Simulation summary

## Al2O3/Si(001) interface with Sb substituting the Si of a dangling bond backed by two Si and one O, 0.6 Å into the Si from interface 2, the lower (001) face of Si against Al2O3
r²SCAN results
remark: one site in one model; not checked against measurements
passivation reaction energy (negative if exothermic) exchanging atoms with rhombohedral Sb and Si (Fermi level at mid-gap of Si): -0.69 eV

## InGaZnO4 (P2/m), Sn substitutional on Ga complexed with a Li substitutional on Zn (SnGa–LiZn), Ga and Zn ordered in rows, charge +1, spin 1/2, about C1 symmetry, nucleus: Sn with 5 O at 1.96 to 2.08 Å, part of the defect, 4.14 Å from the atom with the most spin
HSE06 results
net spin on the atom (in its Voronoi cell): 0.000 electrons

## α-quartz SiO2(0001) with 9.7 geminal silanols per nm², ordered monolayer of the aminosilane C11H19NSi (O-H* + R-SiMe2(NMe2) → O-SiMe2R* + HNMe2, R = benzyl), 2.44 molecules per nm², 2 per cell
rev-vdW-DF2 results
remark: not checked against measurements
reaction energy per molecule (from the uncoated surface and the gas, negative if favourable): -0.87 eV
reaction energy per area (from the uncoated surface and the gas, negative if favourable): -2.1 eV/nm²

## bare (111)-oriented rhodium surface, ordered monolayer of the thiol C6H5F9S (R-SH → RS* + ½ H2, R = 1H,1H,2H,2H-perfluorohexyl)
r²SCAN+rVV10 on rev-vdW-DF2 geometries results
remark: this kind of calculation missed its lab check
packing density with the lowest energy per molecule (out of 2.3, 2.68 and 3.22): 3.22 molecules/nm²